DFT results

interstitial O near the interface of SiO2 on 4H-SiC(11-20) (1.7 Å into the amorphous SiO2 from interface 1, bonded to 1 O + 1 Si at charge 0, bonded to 2 Si at charge -2) was studied in HSE06 hybrid DFT (remark: one site in one model; its rebonding leaves an atom further out short of a bond; its depth differs with its charge; this method missed its lab check), where its Fermi level above the 4H-SiC VBM at which charge states 0 and -1 have equal formation energy equals 0.67 eV, its 0/-1 ionization level below the CBM of 4H-SiC equals 2.47 eV, its thermodynamic charge-state transition energy (0/-1) measured from the valence band top of amorphous SiO2 equals 3.04 eV, its trap depth below the conduction band of amorphous SiO2, 0/-1 transition equals 4.43 eV, its Fermi level above the 4H-SiC VBM at which charge states -1 and -2 have equal formation energy equals 1.83 eV and its -1/-2 ionization level below the CBM of 4H-SiC equals 1.30 eV.